First-principles data

1. TiN(001)/amorphous ZrO2/TiN(001) with an excess of 5.2 O atoms nm⁻², Zr atom (bonded to 6 O at 2.08 to 2.25 Å and 1 N at 2.72 Å; 1.9 Å from the defect's centre; 2.7 Å into the amorphous ZrO2 from the electrode's outer plane) at an O vacancy (2.0 Å into the amorphous ZrO2 from the electrode's outer plane) in a stack: LAK ΔSCF on r²SCAN geometries (remark: atoms' shifts narrowly missed their lab check; one small model of the interface; includes a wider rearrangement of the stack; atoms move off their sites; the defect has rebonded away from its first site; a final state screened by an electron from the metal, up to 1 eV under the poorly screened one; the oxide's binding energies are probably too high) offset of the solid's Fermi-referenced Zr 3d binding energy from the vacuum-referenced Zr 3d ionization energy of gaseous ZrF4 -8.86 eV